{"compound": "amorphous InGaZnO4 with a low mass density of 4.75 g cm⁻³", "system": "In atom (neighbours O at 2.09, 2.14 and 2.31 Å; nearest metal Ga at 3.15 Å; 3.17 Å from the defect) with the most spin in its sphere at an O vacancy holding one H (charge 0; as H on metal; the missing O was bonded to 2 In and 1 Ga; nearest metals Ga at 1.6 Å, In at 2.3 Å, In at 3.2 Å, Ga at 3.3 Å and In at 3.6 Å)", "method": "LAK on r²SCAN geometries", "remark": "not checked against measurements; a learned potential made the glass; the isotropic part lacks core polarization; this form is never the stable one in HSE06", "isotropic ¹¹⁵In hyperfine coupling [MHz]": 7918, "principal ¹¹⁵In hyperfine value (smallest in size) [MHz]": 7845, "principal ¹¹⁵In hyperfine value (middle in size) [MHz]": 7846, "principal ¹¹⁵In hyperfine value (largest in size) [MHz]": 8063}